Calculated properties

Q: What does DFT (r2SCAN) give for Gd2SnH2 in #139?
A: The field gradient Vzz (Gd) is 5.99 ×10²¹ V/m², the field gradient's asymmetry (Gd) is 0.01, the quadrupole coupling size (Gd) is 184 MHz, the highest NQR line (Gd) is 92.0 MHz, the field gradient Vzz (Sn) is 7.24 ×10²¹ V/m² and the field gradient's asymmetry (Sn) is 0.34.

Q: What does DFT (r2SCAN) give for MgIrSn in #216?
A: The mean Bader basin volume (Mg) is 6.1 Å³, the mean Bader basin volume (Ir) is 31.5 Å³ and the mean Bader basin volume (Sn) is 23.0 Å³.

Task: estimate the DFT (r2SCAN) result for Pt2Ag2Au3 in #12.
Answer: field gradient Vzz (Ag) 2.15 ×10²¹ V/m² and field gradient's asymmetry (Ag) 0.36

Task: estimate the DFT (r2SCAN) result for La5Pd5Zn2 in #12.
Answer: electrons per atom (filled shells, Zn 3d) 9.9 and band centre from the Fermi level (filled shells, Zn 3d) -7.51 eV

Q: What does r2SCAN+rVV10 give for BaMgSbF in P4/nmm?
A: The elastic constant (C11) is 94.9 GPa, the elastic constant (C12) is 18.2 GPa, the elastic constant (C13) is 32.5 GPa, the elastic constant (C33) is 51.4 GPa, the elastic constant (C44) is 32.8 GPa and the elastic constant (C66) is 25.2 GPa.

Task: estimate the DFT (r2SCAN) result for La2Mg3Ag4 in #64.
Answer: interband ε2 (0.5 eV) 97, interband ε2 (0.75 eV) 70, interband ε2 (1 eV) 42, interband ε2 (1.25 eV) 33, interband ε2 (1.5 eV) 27 and interband ε2 (2 eV) 14

Task: estimate the r2SCAN+rVV10 shifted to the HSE06 gap result for C11H14N4O9Zn in #2.
Answer: onset of direct absorption at 1 per μm 4.66 eV, calculated onset above band gap 0.81 eV, onset of direct absorption at 10 per μm 4.71 eV, direct absorption at 589 nm 0.00 per μm and efficiency of an ideal solar cell 0.5 μm thick by direct absorption 0.0 %

Q: What does DFT (r2SCAN) give for YGaGe in #9?
A: The energy of formation is -0.7 eV/atom.